DFT results

formula & space group & system & functional & result & experiment \\
\hline
pyrite-type ruthenium ditelluride & - & - & r2SCAN meta-GGA & magnetic moment 0.00 μB/atom & - \\
rhombohedral Ce$_2$H$_4$Se(0001) surface & R$\bar{3}$m & - & r2SCAN meta-GGA & surface energy 0.81 J/m2 & - \\
FeTaO4 & Cm & - & r2SCAN meta-GGA & bulk modulus 92 GPa & - \\
cubic Mo$_{12}$Fe$_{12}$C$_5$ & F$\bar{4}$3m & - & DFT (PBEsol) & bulk modulus 313 GPa & - \\
orthorhombic BiSbS$_3$ & Pnma & - & HSE06+D3 & magnetic moment 0.00 μB/atom & - \\
triclinic Ag$_3$HSe$_2$O$_8$ & P$\bar{1}$ & - & r2SCAN meta-GGA & magnetic moment 0.00 μB/atom & - \\
HoFe2Ge2 & I4/mmm & - & r2SCAN meta-GGA & density 8.50 g/cm³; energy above competing phases -32 meV/atom; states at Fermi level 0.31 per eV per atom & - \\
chromium germanium carbide MAX phase & - & double counting: fixed, bands: r2scan, kelvin: 600 & r2SCAN+DMFT at 600 K with a fixed double counting, paramagnetic & paramagnet's gap by DMFT 0.0 eV; paramagnet's largest lasting local moment along one axis by DMFT 0.56 μB; largest instantaneous local moment along one axis by DMFT 2.04 μB & Cr2GeC (Cr2AlC type, P63/mmc): band gap 0 eV (a metal, no gap) \\
monoclinic Sc$_4$Mn & C2/m & - & r2SCAN meta-GGA & shear modulus 29 GPa; Young's modulus 74 GPa & - \\
orthorhombic HfSnSe$_3$(100) surface & Pnma & - & r2SCAN meta-GGA & surface energy 0.12 J/m2 & - \\
monoclinic AlSiNSeF$_2$ & P2$_1$/c & - & r2SCAN+rVV10 & calculated band gap 2.56 eV & - \\
MnIn2Te3Se & Pmm2 & - & r2SCAN+rVV10 & formation energy -0.49 eV/atom & - \\